Crystal  Method  Remark  E_sheet + E_free atom − E_sheet+atom at the most stable site [eV]  Saddle-point energy for permeation relative to the free atom [eV]  Energy at the most stable site relative to an adatom on the pristine sheet [eV]  Transition-state energy for passing through the sheet, relative to an adatom on the pristine sheet [eV]
single Li atom on freestanding 1H-MoTe2 monolayer with an Te divacancy formed by removing the top and bottom Te atoms of one column  rev-vdW-DF2 on r2SCAN+rVV10 geometries  the same calculation in r2SCAN+rVV10 missed its lab check  2.16  -0.52  -0.83  0.80